Zr₂N (#136) by SG4 -> atomic volume 15.7 Å3/atom